Task: estimate the rev-vdW-DF2 result for a two-dimensional (2D) nanosheet of manganese iridium chloride (MnIrCl₆) [#5] (2 layers).
Answer: maximum local spin moment 3.756 μ_B